- amorphous InGaZnO4, O atom (neighbours Ga at 1.97 Å (which has 5 O), In at 2.06 Å (5 O), Ga at 2.17 Å (5 O), In at 2.22 Å (6 O)), defect-free, quenched sample 8, 1 eV broadening, energy scale calibrated to ZnO's measured peak: r²SCAN with half a core hole (remark: such values missed their lab check; a learned potential made the glass) onset of the O K-edge absorption (where the cross-section reaches 0.25 Mb) 531.99 eV, centroid of the O K-edge absorption (over 528 to 548 eV) 538.93 eV, peak energy of the O K-edge absorption (1st of 2 peaks) 534.5 eV, peak energy of the O K-edge absorption (2nd of 2 peaks) 542.3 eV